Computed values

[harmonic transition-state theory on RPBE//rev-vdW-DF2] reaction HCOOH* → HCO* + OH* on Ru(10-15) precovered with 2.2 tmm per nm², 1.35 nm² cell, tmm: trimethylenemethane (remark: the layer has a lower arrangement that the search missed; counts from the reactant's rearranged layer; the search may have missed a lower arrangement of the layer; any barrier to entering the layer is left out): log10 of the reactive sticking probability at 300 °C, assuming no blocking by the layer = -3.6
[harmonic transition-state theory on optB88-vdW//rev-vdW-DF2] reaction MoH2Cp2* → MoHCp2* + H* on Mo(321) precovered with 10.8 O per nm², 1.67 nm² cell (remark: the same calculation in rev-vdW-DF2 missed its lab check on clean surfaces' barriers; no saddle, as the path falls straight to the products; may be too fast, as any rise to the separated fragments isn't counted): log10 of the reactive sticking probability at 300 °C, assuming no blocking by the layer = 0.0
[harmonic transition-state theory on optB88-vdW//rev-vdW-DF2] elementary step (CH₃)₃CNH₂* → CH₃C(CH₂)(CH₃)NH₂* + H* on F-covered Rh(111) with 9.9 preadsorbed F atoms per nm², 1.01 nm² cell (remark: the same calculation in rev-vdW-DF2 missed its lab check on clean surfaces' barriers; any barrier to entering the layer is left out; may be too fast, as any rise to the separated fragments isn't counted): log10 of the reactive sticking probability at 300 °C, assuming no blocking by the layer = 0.0